non-crystalline InGaZnO4 formed by cooling at 270 kelvin per picosecond, O atom (bonded to 1 In and 2 Ga; 3.52 Å from the defect) at an O vacancy holding one H (charge -1; as H on metal; the missing O was bonded to 2 In and 1 Ga; nearest metals Zn at 1.5 Å, In at 1.9 Å, Zn at 2.1 Å, Zn at 2.6 Å and Ga at 3.0 Å)
functional: DFT-r2SCAN
remark: such values missed their lab check; a learned potential made the glass; metals trap two of the electrons, and in HSE06 such forms are almost never as stable as charge +1; includes a lasting rearrangement of the glass
¹⁷O quadrupole coupling constant (C_Q): 3.22 MHz
asymmetry parameter η of the electric field gradient tensor: 0.38